crystal, space group, theory, result
FePd3, Imm2, r²SCAN, field gradient Vzz (Fe) 2.78 ×10²¹ V/m²; field gradient's asymmetry (Fe) 0.12
LaYCu, I4mm, r²SCAN, unscreened plasma energy of free electrons 3.10 eV; least unscreened plasma energy over polarisations 2.25 eV; lowest plasmon 11.36 eV; plasmonic quality −ε1/ε2 at 633 nm 0.40; sunlight absorbed by an opaque piece 38 %; daylight through a 10 nm film 30 %
CuPu2S4Tl, Cmcm, r²SCAN, energy of formation -1.52 eV per atom
Ni2MnTi3(PO4)6, R3, r²SCAN+U, bulk over shear modulus 2.28; longitudinal sound speed 7.91 km/s; transverse sound speed 4.16 km/s; mean sound speed 4.65 km/s; Debye temperature 604 K; minimum lattice thermal conductivity 1.7 W/(m K)
AgHfS4Y, Imma, r²SCAN, bulk modulus 68 GPa
Na2SiTe4Zn, I-42m, r²SCAN+rVV10, nearest neighbours (Si–Te) 2.53 Å; nearest neighbours (Zn–Te) 2.68 Å; nearest neighbours (Na–Na) 3.38 Å
Cl8CsNaNp2, C2/m, HSE06, calculated least direct gap 3.63 eV
K2PuO4(O2), C2/m, r²SCAN, net moment 0.22 μB per atom